Calculated properties

Within r2SCAN, an O atom (bonded to 2 In and 1 Ga at 1.87 to 2.53 Å) in amorphous In-Ga-Zn oxide (In:Ga:Zn = 2:2:1) (defect-free, quenched sample 5) (remark: such values missed their lab check; a learned potential made the glass) is found to have a C_Q (e²qQ/h) of ¹⁷O of 3.41 MHz and a quadrupolar asymmetry parameter ηQ of 0.73.
Within r2SCAN on r2SCAN+rVV10 geometries, the reaction Si-O + H2O → Si-OH + H-O of one molecule with one Si-O bond in amorphous Si4O5N2 (at the bond with the lowest transition state found) (remark: barely checked against measurements; a learned potential made the glass; probably about 0.2 eV too low, to judge by coupled cluster on molecules) is found to have a reaction barrier measured from the molecule's most stable state beside the bond of 0.25 eV.
HCHO(ads) → HCO(ads) + H(ads) on the Ru(101̄1) surface was studied in optB88-vdW//rev-vdW-DF2 (remark: the same calculation in rev-vdW-DF2 missed its lab check), where its reaction barrier measured from the adsorbed reactant equals 0.15 eV and its apparent activation barrier, referenced to the gas-phase reactant equals -1.70 eV.
an adlayer of CH3 on Si-terminated TiSi(210) (axes b < c < a) (0.97 nm² cell) was studied in RPBE//rev-vdW-DF2 (remark: not checked against measurements), where its mean adsorption energy (per adsorbate, negative for favorable adsorption) at a surface density of 1.0 nm⁻² equals -1.43 eV.
Ir(CH₃NC(CH₃)NCH₂)/Ir(111) was studied in rev-vdW-DF2, where its d_min(Ir_ads-Ir_surf) equals 2.42 Å, its shortest adsorbate-to-substrate C–Ir bond distance equals 2.10 Å, its shortest adsorbate-to-substrate N–Ir bond distance equals 2.06 Å, its max. C-N bond length (adsorbate) equals 1.47 Å, its carbon–carbon bond length in the adsorbate equals 1.51 Å and its d_Ir–N of the adsorbed species equals 1.98 Å.
Within PBEsol + harmonic transition-state theory on rescaled r2SCAN geometries and vibrations, migration of the O interstitial in AuAl₂ (Fm3̄m, No. 225) (O₂ atmosphere at 1 bar, treated as a dilute solid solution with no compound precipitation) (remark: not checked against measurements; beyond the dilute limit, so only a formal value) is found to have a log10 P (permeability in atoms/m/s, T = 100 °C) of 38.0, a log10 P (permeability in atoms/m/s, T = 400 °C) of 29.1 and a log10 P (permeability in atoms/m/s, T = 800 °C) of 25.0.
gaseous Rh(CO)(NO) (name: carbonyl(nitrosyl)rhodium) was studied in ωB97M-V//ωB97X-D3(BJ) (remark: spin-contaminated), where its N 2p contribution to the orbital occupied by the extra electron at the optimized anion geometry equals 36 %, its Rh 4d contribution to the orbital occupied by the extra electron at the optimized anion geometry equals 32 %, its O 2p contribution to the orbital occupied by the extra electron at the optimized anion geometry equals 19 %, its C 2p contribution to the orbital occupied by the extra electron at the optimized anion geometry equals 8 %, its excess-electron MO fraction outside the free atoms' occupied AO shells (optimized anion) equals 5 % and its root-mean-square orbital radius r_rms of the excess electron (relaxed anion) equals 1.9 Å.
Si_ad on Si-terminated C49-TiSi₂(021) (lowest-energy displacement pattern found for the top atoms in the termination's own unit cell) was studied in RPBE (remark: the same calculation in r2SCAN missed its lab check on pure metals' adatoms; uses lower magnetic states in which it wasn't relaxed), where its migration energy barrier in the [100] direction equals 0.36 eV, its ΔEf + ΔEm for diffusive transport along [100], stoichiometric crystal at 300 °C equals 0.71 eV and its migration barrier along [100] relative to the lowest metastable state on the path equals 0.34 eV.